{"formula": "monoclinic In4Ga4SSe7", "sg": "Pm, monoclinic", "xc": "PET-MAD-S 1.6+D3(BJ) (machine-learned potential)", "volume per atom [Å³ per atom]": 26.3}